Simulation summary

tetragonal Ni9AuBi2 in No. 123 (lattice fixed to that of Ni9AuSn2) was studied in r2SCAN meta-GGA, where its mean distance to the nearest neighbour equals 2.571 Å and its mean distance from the Bi site to its 12 nearest neighbours equals 2.624 Å.

Within r2SCAN+D3(BJ), 1T-ZrTe2 in No. 164 (sheared by +1.2% between the [11-20] and [1-100] axes) is found to have a mean distance to the nearest neighbour of 2.898 Å, a shortest distance from Zr to its first shell of neighbours of 2.898 Å and a longest distance from Zr to its first shell of neighbours of 2.907 Å.

Within r2SCAN meta-GGA, rhombohedral SrSnTi2O6 in No. 146 (lattice fixed to that of SrSnHf2O6) is found to have a mean distance to the nearest neighbour of 2.046 Å and a mean distance from the Ti site to its 6 nearest neighbours of 2.027 Å.

Ca2NCl in R-3m (+1.5% shear strain between [1-100] and [11-20]) was studied in DFT (PBEsol), where its mean distance to the nearest neighbour equals 2.534 Å, its shortest distance from Cl to its first shell of neighbours equals 2.916 Å and its longest distance from Cl to its first shell of neighbours equals 2.932 Å.